{"formula": "O2 on bare (111)-oriented platinum", "xc": "r²SCAN (our DFT code, free layers: 2, k points: 12, layers: 4)", "O2 dissociation barrier [eV]": 0.00, "O2 dissociative adsorption energy [eV]": -2.32, "work function before O2 arrives [eV]": 5.69}
{"formula": "Σ3(111) twin boundary in Mo with C occupying interstitial position 1", "xc": "r²SCAN (our DFT code, on a learned potential's structure, cutoff ev: 650, lead ang: 30, mesh ang: 28, transmission mesh ang: 130)", "specific resistance [fΩ m²]": 1.134}
{"formula": "a Σ19(116) grain boundary in Mo with S for its roomy atom", "xc": "r²SCAN (VASP, on a learned potential's structure, cutoff ev: 450, mesh ang: 32, semicore: True)", "segregation energy per defect [eV]": -2.08}
{"formula": "Σ11(113) grain boundary in Cu with a vacancy at the tight site in a 2-fold supercell", "xc": "LDA (CP2K, on a learned potential's structure, mesh ang: 28, transmission mesh ang: 130)", "specific resistance [fΩ m²]": 0.209}
{"formula": "gallium dopant occupying germanium site 4 in atomic plane 3, surrounded by 1 Ti, 1 Ge and 3 Si atoms, in sample 4 of the interface between Si0.5Ge0.5 and amorphous Ti0.33(Si,Ge)0.67", "xc": "HSE06 with spin–orbit coupling", "segregation energy from the bulk [eV]": -0.78, "shift of the electron barrier [eV]": 0.469}
{"formula": "Pb migration along Si⁰–Ge–O (Ge replacing Si³⁺) at the Si(111)/SiO2 interface under +2.5% strain (model A, entry 1, Si–Si bond length 2.34 Å, Si–O–Si bond angle 117°)", "xc": "PET-MAD (a learned potential)", "energy change in the hop [eV]": 1.79}
{"formula": "O/Tc(1 ML)/Ir(111)", "xc": "r²SCAN (VASP, cutoff ev: 600, free layers: 2, k points: 16, layers: 4)", "O adsorption energy at 1/4 ML [eV]": -3.91, "O adsorption energy from 1/4 to 1/2 ML [eV]": -3.56, "O adsorption energy from 1/2 to 1 ML [eV]": -3.15}
{"formula": "substitutional In on Si site 3 (1 Ti and 4 Si neighbors) in layer 2 of the a-Ti0.62Si0.38/Si interface (sample 2)", "xc": "HSE06 with spin–orbit coupling", "segregation energy from the bulk [eV]": -1.01, "shift of the electron barrier [eV]": 0.219}
{"formula": "Sb-on-Si defect in atomic layer 4 (site 1, next to 4 Si atoms) of the Si/amorphous Ti0.50Si0.50 junction, sample 14", "xc": "a tunnelling model on HSE06 with spin–orbit coupling", "log10 of the contact resistivity in Ω cm²": -9.45}
{"formula": "a Σ3(111) grain boundary in Mo", "xc": "r²SCAN (our DFT code, on a learned potential's structure, mesh ang: 28, transmission mesh ang: 130)", "specific resistance [fΩ m²]": 0.755}
{"formula": "B for Si in plane 1 (site 1, with 2 Ti and 4 Si as neighbours) at a contact of amorphous Ti0.50Si0.50 on Si, sample 16", "xc": "r²SCAN", "volume added by the dopant [Å³]": -7.20, "energy left once the dopant is taken out [eV]": -0.00016, "volume change left once the dopant is taken out, in size [Å³]": 0.19}
{"formula": "O/Pd(1 ML)/Ru(0001) (30 L O2 dosed at 200 K)", "xc": "kinetic Monte Carlo on r²SCAN (VASP)", "oxygen coverage [ML]": 0.00}
{"formula": "O-covered Co monolayer on Co/Cu(111)", "xc": "BEEF-vdW (Quantum ESPRESSO, free layers: 2, k points: 12, layers: 4)", "O adsorption energy at 1/4 ML [eV]": -2.57}
{"formula": "a Σ5 twist (100) grain boundary in Cu with S in hole 2 and S in hole 3 and C for its roomy atom and its tight atom taken out", "xc": "r²SCAN+rVV10 (VASP, on a learned potential's structure, mesh ang: 32)", "segregation energy per defect [eV]": -0.25}
{"formula": "P substituting for Si in atomic plane 2 of the interface between amorphous Ti0.62(Si,Ge)0.38 and Si0.5Ge0.5 (site 1, coordinated by 2 Ge and 2 Si, sample 1)", "xc": "r²SCAN", "volume added by the dopant [Å³]": -1.32, "energy left once the dopant is taken out [eV]": -4e-05, "volume change left once the dopant is taken out, in size [Å³]": 0.15}
{"formula": "Sn substituting for Si in atomic plane 3 of the interface between amorphous Ti0.50(Si,Ge)0.50 and Si0.5Ge0.5 (site 1, coordinated by 1 Ge and 3 Si, sample 13)", "xc": "r²SCAN (our DFT code, on VASP's structure, spin orbit: False)", "segregation energy from the bulk [eV]": 0.05, "shift of the electron barrier [eV]": 0.059}
{"formula": "O/W(110) at -2% strain", "xc": "HSE06 (our DFT code, free layers: 4, layers: 7)", "O adsorption energy at 1/4 ML [eV]": -4.12, "O adsorption energy from 1/4 to 1/2 ML [eV]": -4.08, "change in work function at 1/4 ML [eV]": -0.05}
{"formula": "O adsorbed on monolayer Al on Ir(111) under +4% strain", "xc": "r²SCAN (VASP, free layers: 2, k points: 12, layers: 4, spin orbit: False)", "O adsorption energy at 1/4 ML [eV]": -5.15, "upright O vibration at 1/4 ML [cm⁻¹]": 481}
{"formula": "P_Si impurity at film site 19 in wide sample 5 of the Si/a-Ti0.50Si0.50 interface (local coordination 7 Ti + 2 Si)", "xc": "a tunnelling model on HSE06 with spin–orbit coupling", "log10 of the contact resistivity in Ω cm²": -8.98}
{"formula": "SiH2 insertion step at the H3Si–SeH bond", "xc": "CCSD(T) at the basis limit", "insertion barrier [kJ/mol]": -34.54, "reaction energy [kJ/mol]": -226.95}
{"formula": "As migration along Si³⁺-O-Si⁴⁺ at the Si(110)/SiO2 interface (model A, across site 4, Si-O-Si angle 129°)", "xc": "HSE06 (VASP, on relaxed structures, arrangements: 3, test path: True)", "migration barrier [eV]": 0.56}
{"formula": "Si hop via Si0–Si2+–O at the (001) Si/SiO2 interface (model A, entry 38, d_Si–Si = 2.34 Å, θ_Si–O–Si = 143°)", "xc": "PET-MAD (a learned potential)", "formation energy relative to the atom in crystalline Si [eV]": 4.05}
{"formula": "a Σ13(510) grain boundary in Cu with S in hole 1", "xc": "LDA (SIESTA, on a learned potential's structure, single-ζ)", "specific resistance [fΩ m²]": 0.466}
{"formula": "B-on-Ge defect in atomic layer 3 (site 2, next to 4 Ge atoms) of the Ge/amorphous Ti0.50Ge0.50 junction, sample 1", "xc": "r²SCAN", "volume added by the dopant [Å³]": -14.2, "energy left once the dopant is taken out [eV]": 0.00037, "volume change left once the dopant is taken out, in size [Å³]": 0.13}
{"formula": "Se-for-Ge substitution at plane 4, site 3 (1 Ge + 3 Si coordination) in a-Ti0.33(Si,Ge)0.67-on-Si0.5Ge0.5 contact sample 4", "xc": "r²SCAN (our DFT code, on VASP's structure)", "segregation energy from the bulk [eV]": -0.18, "shift of the electron barrier [eV]": -0.386}
{"formula": "insertion reaction SiCl2 + ClH2Si–Cl → ClH2Si–SiCl2–Cl", "xc": "CCSD(T) (Psi4, basis: cc-pV(T+d)Z)", "insertion barrier [kJ/mol]": 52.83}
{"formula": "Na moving from one O to the next past their shared Si⁴⁺ in model A of non-crystalline SiO2 (around site 90, with Si-O-Si angles of 141° and 158°)", "xc": "HSE06 (VASP, on relaxed structures, arrangements: 3, mesh: 1, relaxer: hse06, test path: True)", "migration barrier [eV]": 0.79}
{"formula": "Ru(11-24) GB", "xc": "LDA (CP2K, unrelaxed, basis: double-ζ polarised, f shell: True, transmission mesh ang: 130)", "specific resistance [fΩ m²]": 0.769}
{"formula": "Σ3(112) twin boundary in Mo with O occupying interstitial position 2", "xc": "HSE06 (VASP, on a learned potential's structure, coarse mesh)", "segregation energy per defect [eV]": -1.97, "boundary energy [J/m²]": -1.73}
{"formula": "S impurity occupying Si site 2 in layer 3 of an amorphous Ti0.50(Si,Ge)0.50 contact to Si0.5Ge0.5 (3 Ge and 1 Si neighbors, wide sample 3)", "xc": "HSE06 with spin–orbit coupling", "segregation energy from the bulk [eV]": -1.49, "shift of the electron barrier [eV]": -0.450}
{"formula": "Σ3(111) grain boundary in copper with oxygen segregated to interstitial site 3, in a 2-fold cell", "xc": "r²SCAN (our DFT code, on a learned potential's structure, mesh ang: 28, transmission mesh ang: 130)", "specific resistance [fΩ m²]": 1.180}
{"formula": "As_Si in the film at the a-Ti0.62Si0.38/Si interface (sample 2, site 11, neighbors: 6 Ti, 2 Si)", "xc": "HSE06 with spin–orbit coupling", "segregation energy from the bulk [eV]": -0.77, "shift of the electron barrier [eV]": -0.05}